Computed values

compound	case	method	remark	segregation energy from the tenth atomic layer to the second atomic layer (negative if favourable) [eV]	segregation energy from the tenth atomic layer to the fourth atomic layer (negative if favourable) [eV]	segregation energy from the tenth atomic layer to the sixth atomic layer (negative if favourable) [eV]	segregation energy from the tenth atomic layer to the eighth atomic layer (negative if favourable) [eV]
H-passivated GaP(001) with a 2×2 reconstruction	neutral Cd atom on Ga's site, every dimer bearing a single H, lateral cell area of 1.18 nm²	RPBE//r2SCAN+rVV10	r2SCAN+rVV10 missed its lab check	-0.54	-0.44	-0.01	-0.08